Simulation summary

At the r²SCAN molecular dynamics level, one impact of a neutral 50 eV Ar atom on (0001) face of β-Si3N4 with 6.0 × 10¹⁴ OH/cm² and 6.0 × 10¹⁴ NH/cm² (incident along the normal, on a line that passes 1.51 Å from H 1.1 Å above the top and 0.44 Å from H 0.5 Å above the top, slab at 0 K) (remark: one trajectory, not a mean) shows a maximum E_recoil over all N atoms of the slab of 16.86 eV, a maximum E_recoil over all H atoms of the slab of 4.56 eV and a maximum E_recoil over all O atoms of the slab of 1.17 eV.